Computed values

| Crystal | Space group | System | Method | Remark | C_Q(⁶⁹Ga) [MHz] | net unpaired spin inside the atomic Voronoi polyhedron [electrons] |
|---|---|---|---|---|---|---|
| wurtzite GaN | P63mc | Ge on Ga's site next to a vacancy of Ga, charge +1, spin 3/2, about C1 symmetry, nucleus: Ga with 4 N at 1.93 to 1.94 Å, 1.93 Å from the atom with the most spin | DD-PBE0 on HSE06 geometries | the ground state is unsure | 9.86 | -0.003 |
| monoclinic gallium oxide | - | N in an interstitial position (N_i), charge +1, spin 1, about Cs symmetry, nucleus: Ga with 4 O at 1.79 to 2.01 Å, 2.69 Å from the atom with the most spin | DD-PBE0 on HSE06 geometries | - | 74.5 | 0.016 |
| IGZO | P2/m | Li-on-Zn substitution (Li_Zn), Ga and Zn ordered in rows, charge +1, spin 1, about C1 symmetry, nucleus: Ga with 5 O at 1.85 to 2.10 Å, 1.98 Å from the atom with the most spin, mean of 2 alike | r2SCAN on HSE06 geometries | - | 18.0 | -0.009 |